[DFT-r2SCAN] TiKS₂ in P6₃/mmc: magnetization M = 0.00 μ_B/atom
[DFT-r2SCAN] WNbNaO₆ in R3: magnetization M = 0.00 μ_B/atom